Simulation summary

When an I atom (bonded to Hf) of intact adsorbed HfI4 on clean (101)-oriented anatase-type TiO<sub>2</sub> surface (coverage 0.86 per nm²) is calculated with r2SCAN+rVV10, the d(I–Hf) is 2.80 angstrom and the height relative to the topmost heavy atom of the surface before adsorption is 4.3 angstrom.